Computed values

Compound, Symmetry, System, Theory, Remark, Result
"aqueous conversion of [In(C4H5O4)(OH)(H2O)4]⁺ (octahedral, singlet, ligand bound by 1 carboxyl O, protonated at carboxyl O) to [In(C4H5O4)(OH)(H2O)3]⁺ (octahedral, singlet, ligand bound by 2 carboxyl O, protonated at carboxyl O)", -, "balanced by liquid water; ligand, in any protonation state: succinate", PBE0-D3(BJ)/SMD//B3LYP-D4 with no outer waters, not checked against measurements, ΔG° at 25 °C -2.9 kJ mol⁻¹
4H-carborundum, P63mc, "phosphorus–hydrogen complex (P_Si–H_i), 4H, q = 0, Cs symmetry", RPBE at r²SCAN's lattice, -, H–P bond length at the defect 1.624 Å
bare Cu(111) slab, -, "one impact of a neutral 50 eV Ar atom, normal incidence, impact parameters 0.71 and 1.90 Å to two top-layer Cu atoms, slab at 0 K, depth measured from the topmost host atom, positive inward", r²SCAN molecular dynamics, "one trajectory, not a mean", kinetic energy of the impinging particle at a simulation time of 24.3 fs 14.33 eV; kinetic energy of the impinging particle at a simulation time of 33.5 fs 5.79 eV; kinetic energy of the impinging particle at a simulation time of 62.9 fs 4.59 eV; kinetic energy of the impinging particle at a simulation time of 77.8 fs 4.91 eV; kinetic energy of the impinging particle at a simulation time of 91.1 fs 4.97 eV; kinetic energy of the impinging particle at a simulation time of 117.7 fs 4.96 eV
gallium(III) phosphide (GaP), -, "yttrium substituting for gallium (Y_Ga), neutral, defect concentration 1 × 10²⁰ cm⁻³", HSE06 (partly with r²SCAN force constants) + T-matrix and Boltzmann transport, "the same calculation in r2SCAN missed its lab check; from a small supercell, whose images affect the defect strongly", relative reduction in κ_ph (300 K) 69 %; defect-induced thermal resistivity at 300 K 19 m K/kW
decomposition of surface-bound BH3 to surface-bound BH2 and H on Ir(111) with 7.8 coadsorbed F atoms per nm², -, 1.03 nm² of surface per periodic cell, harmonic transition-state theory on optB88-vdW//rev-vdW-DF2, the same calculation in rev-vdW-DF2 missed its lab check on clean surfaces' barriers; no saddle was found on the path, decadic logarithm of the forward rate coefficient in s⁻¹ at 200 °C 10.6; decadic logarithm of the forward rate coefficient in s⁻¹ at 300 °C 11.2; decadic logarithm of the forward rate coefficient in s⁻¹ at 400 °C 11.6; log10 of the reverse reaction rate per site in s⁻¹ at unit coverages and 300 °C 12.1
the gas-phase dissociative electron attachment e⁻ + Ni(CO)2(NCMe) → Ni(CO)2⁻ + MeCN, -, NCMe: acetonitrile, B2GP-PLYP-D3(BJ)//ωB97X-D3(BJ), not checked against measurements; the double hybrid and the other functionals disagree; spin-contaminated, "E_th (thermochemical, 0 K) 2.65 eV"
P21/c HfO2, -, "-2% biaxial strain relative to the polar phase's (111) plane, lowest-energy orientation for this phase", r²SCAN, not checked against measurements; the monoclinic phase is strongly distorted, "ε_r^S (static, mean) 20.2; clamped out-of-plane static permittivity, long axis ≈55° and twofold axis ≈55° from the film normal, normal within its acute angle 19.5; ε_∞ (mean) 4.54; lowest principal low-frequency permittivity at constant strain, electronic plus ionic 14.5; intermediate principal static dielectric constant at constant strain 19.9; largest principal static relative permittivity ε^S 26.2"
substitutional N at the O site in a-InGaZnO with In:Ga:Zn = 1:4:1, -, "site: O, original bonds: O–Ga 1.85 Å, O–Ga 1.91 Å, O–Ga 2.01 Å", HSE06 (relaxed in HSE06), "a learned potential made the glass; not checked against measurements, and a related check on crystals missed; the RPA puts such levels lower in energy; one site in one model", charge-state transition level (+/-) under the CBM 0.66 eV
delafossite platinum cobalt oxide, -, -, GGA-PBEsol, -, unit-cell parameter a referred to hexagonal axes 2.809 Å; c_hex 17.701 Å
cubic IrAl, Pm-3m, "interstitial fluorine atom (F_i), energetically preferred site, F with 2 Al and 2 Ir neighbors, referenced to F2 gas", r²SCAN, "not checked against measurements; the real crystal is probably full of vacancies, unlike this ideal one", solution energy E_sol excluding zero-point energy 1.97 eV; zero-point-corrected energy of solution ΔE_sol 2.01 eV
gaseous MoSF⁻, -, "quintet, anion of: fluorosulfidomolybdenum", ωB97X-D3(BJ), a ground state's spin is unsure, "harm. freq. (mode 1/3, ascending) 114 cm⁻¹; harm. freq. (mode 2/3, ascending) 486 cm⁻¹; harm. freq. (mode 3/3, ascending) 530 cm⁻¹"
a-Ga2O3:H_i, -, "structure 2, 180 atoms per cell", HSE, a learned potential made the glass; not checked against measurements; the RPA puts such levels lower in energy, "position of the (+1/-1) defect level below the bottom of the conduction band (energetically most favourable site for each charge, hydride centres only at -1) 0.10 eV; CTL (+1/-1) depth from the CBM, most stable site at each charge 0.10 eV"